1. SnCd4Se5 (No. 82), biaxially strained by +1% in the (001) plane: SG4 computed smallest direct gap 1.451 eV
2. K3ClBr2 (No. 164): DD-r²SCANH computed smallest direct gap 7.634 eV
3. Mg2BrI3 (Pm), -1.5% uniaxial strain along [010]: DD-r²SCANH computed smallest direct gap 5.750 eV
4. Cd3ZnSTe3 (R3m): r²SCAN+D3(BJ) electron effective mass 0.12 electron masses
5. HfNb2VN4 (No. 156): HSE06 computed band gap 0.00 eV
6. La2InFeO6 (R-3): HISS (remark: not the ground state) largest spin moment on one atom 4.229 μB
7. ordered RbLiTe0.5Se0.5 (No. 74), uniaxial [001] strain of +1%: r2SCAN (remark: without LO-TO splitting) highest zone-center phonon 338 cm⁻¹
8. CdHg4Zn3Te8 (P3m1): PBEsol lowest optical phonon at the zone centre (negative if imaginary) 13.56 cm⁻¹, mean lattice thermal conductivity at 300 K 1.209 W/(m K), lattice thermal conductivity across the c axis at 300 K 1.348 W/(m K), lattice thermal conductivity along the c axis at 300 K 0.931 W/(m K), mean lattice thermal conductivity at 300 K with a single isotope of each element 1.224 W/(m K)
9. YAgSeS (No. 156), 1/1 SL: PBEsol mean electronic relative permittivity 8.181, long-wavelength refractive index (mean over directions) 2.860, birefringence (extraordinary less ordinary index) -0.054
10. Ta2Ru (No. 139): r2SCAN density of states within about 0.2 eV of the Fermi level 0.869 states/eV per atom, mean Fermi velocity 3.851 10⁵ m/s, Drude plasma energy (mean over directions) 5.725 eV, Drude plasma energy (in the basal plane) 6.130 eV, Drude plasma energy (along c) 4.814 eV, resistivity times mean free path, ρλ (mean over directions) 8.649 10⁻¹⁶ Ω m²
11. wurtzite MgSe, uniaxial [1-100] strain of +2.25%: ωB97X computed band gap 7.93 eV; vs measured: unstrained MgSe (zincblende, F-43m): band gap 4.0 eV
12. Li2MgIn (No. 225): LDA volume 17.2 Å³ per atom
13. LaSc2Ga3 (No. 123), (001) in-plane biaxial strain of +1.6%, no out-of-plane cell relaxation: HISS computed band gap 0.00 eV
14. InPS (P21/m): r2SCAN mean distance from the P site to its 3 nearest neighbours 2.406 Å
15. TiPdPtIn (No. 216): PBEsol (remark: without LO-TO splitting) highest zone-center phonon 184 cm⁻¹
16. CaZrO3 (R-3): HSE06 computed smallest direct gap 6.565 eV
17. Ba2CaS3 (No. 164): PBEsol computed smallest direct gap 2.247 eV
18. KNaHOCl (No. 6): r2SCAN volume 18.1 Å³ per atom
19. MgZrIrIn (F-43m), -3% uniaxial strain along [110]: PET-OMat-S (machine-learned potential) volume 18.0 Å³ per atom
20. ZnGa2STeSe2 (No. 1): mBJ hole mass (harmonic mean over directions) 0.479 m_e
21. LuSbO4 (I41/a): HSE06+BSE refractive index at 589 nm with excitons 2.108
22. BaTiP2 (C2/m): r²SCAN+D3(BJ)+SOC volume 22.4 Å³ per atom
23. ordered InP0.2As0.8 (No. 119), (001) in-plane biaxial strain of +2.4%, no out-of-plane cell relaxation: r2SCAN (remark: without LO-TO splitting) highest zone-center phonon 287 cm⁻¹
24. MnAl (P4/mmm): WC magnetic moment 0.91 μB per atom
25. CaGaAlTe4 (No. 125): PBEsol electron effective mass 0.22 electron masses
26. ordered MgBiS2I0.5Br0.5 (No. 8): HSE06 electron effective mass 0.39 electron masses
27. Ba2LaRuO6 (No. 2): r2SCAN (remark: not the ground state) formation energy -2.65 eV per atom
28. Mg4SnSe2Te3 (No. 160): r2SCAN (remark: without LO-TO splitting) highest zone-center phonon 291 cm⁻¹
29. Li4CdN2 (No. 166): HSE06 computed band gap 1.49 eV
30. TiSiC2 (No. 115): LDA lowest optical phonon at the zone centre (negative if imaginary) 259.4 cm⁻¹
31. LiHfRhSi (F-43m): r2SCAN mean lattice thermal conductivity at 300 K 16.85 W/(m K), mean lattice thermal conductivity at 300 K with a single isotope of each element 17.06 W/(m K)
32. Mg3N2 (No. 194), (0001) in-plane biaxial strain of -2.25%, no out-of-plane cell relaxation: HSE12 lowest optical phonon at the zone centre (negative if imaginary) 143.1 cm⁻¹